{"formula": "Sb4Se3Te3", "sg": "C2/m", "xc": "GGA-PBEsol", "heat of formation [eV per atom]": -0.18}
{"formula": "Zn3Hg5CdMg3S12", "sg": "P31m, trigonal", "xc": "PET-MAD-S 1.6 (machine-learned potential)", "heat of formation [eV per atom]": -0.81}
{"formula": "Sn2GeSe6", "sg": "P-31m, trigonal", "case": "2D slab, layer count 1", "xc": "r²SCAN+rVV10", "heat of formation [eV per atom]": -0.28}
{"formula": "dipotassium hexafluorotitanate", "sg": "P-3m1, trigonal", "xc": "AM05", "heat of formation [eV per atom]": -3.20}
{"formula": "Mg6SiGe2", "sg": "Immm, orthorhombic", "xc": "PET-OMat-S (machine-learned potential)", "heat of formation [eV per atom]": -0.23}
{"formula": "Cd2Pb2SeS3", "sg": "I4/mmm, tetragonal", "xc": "DFT-LDA", "heat of formation [eV per atom]": -0.52}
{"formula": "Ti3Ge2Si4", "sg": "C222, orthorhombic", "xc": "SevenNet-l3i5 (machine-learned potential)", "heat of formation [eV per atom]": -0.53}
{"formula": "TaSc3O7", "sg": "C222_1, orthorhombic", "xc": "MACE-MPA-0+D3(BJ) (machine-learned potential)", "heat of formation [eV per atom]": -3.49}
{"formula": "Ti2WSi6", "sg": "C222", "xc": "LAK", "remark": "doubtful: it includes the strain energy of another functional's geometry", "heat of formation [eV per atom]": -0.36}
{"formula": "ZnAl2O4 spinel", "sg": "Fd-3m", "expt.": "formation enthalpy -2071 kJ/mol, or -3.0668 eV/atom (298 K)", "xc": "MACE-MPA-0 (machine-learned potential)", "heat of formation [eV per atom]": -2.78}
{"formula": "zinc silicon nitride", "sg": "P3m1, trigonal", "xc": "RPBE", "remark": "doubtful: it includes the strain energy of another functional's geometry", "heat of formation [eV per atom]": -0.44}
{"formula": "Y3LaO4I4", "sg": "I4mm, tetragonal", "xc": "MACE-MPA-0+D3(BJ) (machine-learned potential)", "heat of formation [eV per atom]": -3.04}
{"formula": "zinc blende ZnS", "expt.": "formation enthalpy -205.2 kJ/mol (cubic, 298 K)", "xc": "PET-MAD-S 1.6 (machine-learned potential)", "heat of formation [eV per atom]": -1.03}
{"formula": "VSc2N3", "sg": "P-3m1, trigonal", "xc": "PET-OMat-S (machine-learned potential)", "heat of formation [eV per atom]": -1.65}
{"formula": "GaInSeTe", "sg": "R3m, rhombohedral", "xc": "PBE+D3(BJ)", "heat of formation [eV per atom]": -0.35}
{"formula": "MnP-type palladium monosilicide", "sg": "Pnma, orthorhombic", "expt.": "formation enthalpy -57.8 kJ/mol, or -0.3 eV/atom", "xc": "PET-OMAD-S (machine-learned potential)", "heat of formation [eV per atom]": -0.63}
{"formula": "Pd6SiGe2", "sg": "P-6, hexagonal", "xc": "r²SCAN", "remark": "doubtful: it includes the strain energy of another functional's geometry", "heat of formation [eV per atom]": -0.57}
{"formula": "HfSeTe", "sg": "P3m1, trigonal", "case": "2D slab, layer count 1", "xc": "vdW-DF-cx", "remark": "doubtful: it includes the strain energy of another functional's geometry", "heat of formation [eV per atom]": -0.98}
{"formula": "TaMo3N4", "sg": "P-6m2", "xc": "revPBE", "heat of formation [eV per atom]": -0.43}
{"formula": "Al3Cu4Ru3", "sg": "Pm, monoclinic", "xc": "MS2", "remark": "doubtful: it includes the strain energy of another functional's geometry", "heat of formation [eV per atom]": -0.16}
{"formula": "Pd2Pt2Si3Ge", "sg": "Pm", "xc": "LAK", "remark": "doubtful: it includes the strain energy of another functional's geometry", "heat of formation [eV per atom]": -0.41}
{"formula": "KLaTi2O6", "sg": "I-42m", "xc": "AM05", "heat of formation [eV per atom]": -3.21}
{"formula": "Nb2CN", "sg": "P4/mmm, tetragonal", "xc": "GGA-PBEsol", "heat of formation [eV per atom]": -0.94}
{"formula": "Al2GaIn2PAs4", "sg": "Cm, monoclinic", "xc": "PET-OMAD-S (machine-learned potential)", "heat of formation [eV per atom]": -0.31}
{"formula": "Ni2IrRuPt4Si8", "sg": "Cm, monoclinic", "xc": "GGA-PBEsol", "heat of formation [eV per atom]": -0.71}
{"formula": "Sn2Au", "sg": "Fm-3m, cubic", "expt.": "Sn2Au (Pbca): formation enthalpy -10.14 kcal/mol (298.15 K)", "xc": "DFT-LDA", "remark": "doubtful: it includes the strain energy of another functional's geometry", "heat of formation [eV per atom]": -0.16}
{"formula": "In2PSb", "sg": "P3m1", "xc": "DFT-LDA", "heat of formation [eV per atom]": -0.09}
{"formula": "Ga4Al3ScS12", "sg": "R3, rhombohedral", "xc": "PET-OMat-S (machine-learned potential)", "heat of formation [eV per atom]": -0.84}
{"formula": "zinc metasilicate", "sg": "Ibam, orthorhombic", "expt.": "ZnSiO3 (phase not stated): formation enthalpy -1263 kJ/mol (298 K)", "xc": "SevenNet-0 (machine-learned potential)", "heat of formation [eV per atom]": -2.28}
{"formula": "GaInSe2", "sg": "P-3m1, trigonal", "xc": "PET-OMat-S+D3(BJ) (machine-learned potential)", "heat of formation [eV per atom]": -0.50}
{"formula": "PdNi3Pt4Si8", "sg": "Pm, monoclinic", "xc": "AM05", "remark": "doubtful: it includes the strain energy of another functional's geometry", "heat of formation [eV per atom]": -0.68}
{"formula": "Nb5Te4", "sg": "I4/m, tetragonal", "xc": "DFT-LDA", "remark": "doubtful: it includes the strain energy of another functional's geometry", "heat of formation [eV per atom]": -0.36}